With r2SCAN + transition-state theory, we obtain for interstitial H in amorphous Ga-Zn oxide (Ga:Zn = 1:5) (150-atom sample no. 4) (remark: a learned potential made the glass; not checked against measurements) a ratio of the proton's diffusivity to the deuteron's (at 100 °C) of 1.1, a ratio of the proton's diffusivity to the deuteron's (at 200 °C) of 1.1, a ratio of the proton's diffusivity to the deuteron's (at 300 °C) of 1.1 and a ratio of the proton's diffusivity to the deuteron's (at 400 °C) of 1.1.